DFT results

La2Au6Tl [P-3m1]
functional: DFT (r2SCAN)
volume per atom: 23.1 Å³ per atom

Br8CdCu4Hg [Amm2, orthorhombic]
functional: DFT (r2SCAN)
volume per atom: 27.3 Å³ per atom

Fe3In4 [C2/m, monoclinic], at 16 GPa
functional: PET-OMat-S (machine-learned potential)
volume per atom: 16.3 Å³ per atom

Al4S2Se3 [C2/m, monoclinic]
functional: PET-OMat-S (machine-learned potential)
volume per atom: 20.0 Å³ per atom